First-principles data

compound  system  theory  remark  energy of molecular adsorption, with negative values meaning bound [eV]
pristine TiN(100)  (cyclopentadienyl)indium adsorbed, 1.16 nm² cell  rev-vdW-DF2//r²SCAN+rVV10  not checked against measurements; its electronic state is in doubt  -0.66